## Ca₂Ni₃AlSi₄ (P4̄m2), neutral vacancy on the Si sublattice (V_Si) (site 3 of 3), 30-atom cell, from the pure elements
r2SCAN+rVV10 results
remark: doubtful: it includes the strain energy of another functional's geometry
defect formation energy: 2.09 eV